crystal & symmetry & case & theory & remark & result & measured \\
\hline
CaZrO$_{3}$ & R-3, #148 & - & HSE06 & - & theoretical least direct gap 6.56 eV & - \\
aragonite (CaCO$_{3}$) & - & - & r2SCAN & - & shear modulus 39 GPa; Young's modulus 99 GPa & shear modulus = 39 GPa (aragonite, 298 K, polycrystalline average), Young's modulus = 92.6 GPa (aragonite) \\
PdBi & P63/mmc & (20-21) surface & r2SCAN+rVV10 & perhaps lowered by a distortion & surface energy 0.91 J/m² & - \\
Sr$_{2}$CaGeI$_{2}$ & C2/m, #12 & - & HSE06 & - & theoretical least direct gap 1.15 eV & - \\
chalcopyrite CdGeAs$_{2}$ & - & - & r2SCAN & - & volume 25.3 Å³ per atom & - \\
ScHfOs$_{2}$(110) slab & Fm-3m, #225 & - & PBEsol & - & work function 4.40 eV & - \\
Sc5Te7 & P21/m & - & r2SCAN+rVV10 & - & shear modulus 26 GPa; Young's modulus 64 GPa & - \\
MgZnTeSe & R3m, #160 & - & HSE06 & - & volume 27.8 Å³ per atom & - \\
Hf4CuAu3 & Pmm2 & (111) surface & PBEsol & - & surface energy 1.98 J/m² & - \\
Ba$_{4}$SrGe$_{3}$(112) slab & I4/mcm, #140 & - & r2SCAN & - & adsorption energy of whole NH3 in r2SCAN -0.65 eV & - \\
Mg$_{3}$Zn$_{5}$Pt$_{4}$O$_{16}$(201) slab & Cmm2, #35 & - & r2SCAN & may be polar & surface energy 1.45 J/m² & - \\
LiHfNiAl & F-43m, #216 & - & r2SCAN & - & theoretical band gap 0.88 eV & - \\
Ga$_{3}$Al$_{5}$Ge$_{6}$SiAs$_{9}$ & Cm, #8 & - & r2SCAN & - & volume 22.8 Å³ per atom & - \\
YScN$_{2}$ & R-3m, #166 & - & r2SCAN & - & shear modulus 140 GPa; Young's modulus 336 GPa & - \\
Mg$_{3}$HfBe$_{2}$B$_{26}$ & P-1, #2 & - & r2SCAN+rVV10 & - & density 3.48 g/cm³; energy above competing phases 127 meV/atom; cohesive energy 5.86 eV/atom & - \\
FeSn4 & P4/mmm & - & r2SCAN & - & shear modulus 37 GPa; Young's modulus 92 GPa & - \\